At the r2SCAN+rVV10 on r2SCAN geometries level, cleavage fracture on (100) planes in tantalum nitride [Fm-3m] (with a stepped cut in a cell of 3.11 × 6.22 Å) (remark: not checked against measurements; in r2SCAN the structure is unstable, or nearly so, even before it's strained; may depend on the slab's thickness; r2SCAN probably overstates the clean faces' magnetism; the clean faces are a reconstruction, which may need heat to form; the slab has begun to turn into another phase) shows a Griffith work of fracture after relaxation (both fracture surfaces together, lowest-energy structure identified by r2SCAN) of 1.891 J/m2.
According to HSE06 on r2SCAN geometries, cleavage fracture on (10-14) planes in alumina [R-3c] (corundum-type structure, a cut that shares one atomic plane's atoms between the two sides, with O outermost on both sides) (remark: not checked against measurements) has an ideal work of separation to form two surfaces relaxed with (1×1) periodicity of 4.42 J/m2.